Task: estimate the HSE06 result for Mg$_2$RuH$_6$ (Fm$\bar{3}$m) (uniaxial strain ∥ [111]: -1%).
Answer: computed band gap 4.57 eV

Q: What does PBEsol give for Cr$_8$Co (I4/mmm) (ε$_{biax}$ = +3% in the (001) plane)?
A: The density of states within about 0.2 eV of the Fermi level is 1.013 states/eV per atom, the spin polarisation near the Fermi level is 14.27 %, the largest spin moment on one atom is 1.354 μB, the energy relative to the unstrained cell is 29.84 meV/atom and the mean in-plane stress, positive in tension is 13.96 GPa.

Task: estimate the HLE16 result for CdBe$_4$S$_3$Te$_2$ (Imm2) (+3.38% [001]/[100] shear strain) (remark: doubtful).
Answer: mean electron effective mass 0.95 electron masses

Q: What does r2SCAN give for HfCd (P4/nmm)?
A: The elastic constant C13 is 64.71 GPa, the elastic constant C33 is 116.6 GPa, the elastic constant C44 is 54.72 GPa, the Poisson's ratio (Hill average) is 0.303, the longitudinal speed of sound in a polycrystal is 3.526 km/s and the transverse speed of sound in a polycrystal is 1.873 km/s.